Computed values

DFT-r2SCAN predicts that Zn2BeO3 in Imm2, no. 44 has a bulk modulus of 168 GPa. PET-MAD scaled to r2SCAN, in a cluster expansion on structures that the potential relaxed and DFT didn't predicts that RbAg3Au2 in P6/mmm, no. 191 (pair: Ag Au) has a disordering temperature by a learned potential's cluster expansion, scaled to DFT of 170 K, a temperature of full disorder by a learned potential's cluster expansion, scaled to DFT of 560 K, a share of antisites at 1000 K by a learned potential's cluster expansion, scaled to DFT of 57 % and an ordering energy by a learned potential's cluster expansion, scaled to DFT of 11 meV per atom.